Computed values

- Rb2SiOS2 (C2/m): HSEsol volume 27 Å³ per atom
- Ni2Ag5Sb2O10 (C2/m, no. 12): r2SCAN+U volume 14 Å³ per atom